[DFT-r2SCAN] ScIn3 on N-terminated diamond(001): interfacial energy = 2.55 J/m²
[r2SCAN with HSE06 band edges] TiGe2 on AlN(0001) (remark: this method failed its lab check): electron Schottky barrier = 2.78 eV, hole Schottky barrier = 2.83 eV
[r2SCAN+rVV10 with HSE06 band edges] V(110)/1L α-In2Se3 (tetrahedral In down) junction (remark: the sheet didn't stay whole; this method failed a lab check: a barrier's change between two contacts, against spectra): electron Schottky barrier = 0.604 eV, hole Schottky barrier = 0.933 eV
[r2SCAN+rVV10] Cmce P(010) on I41/amd TiO2(101): ideal work of separation (W_sep) = 0.33 J/m², shortest interatomic distance across the interface = 2.99 angstrom, dipole-induced potential shift at the interface = -0.54 eV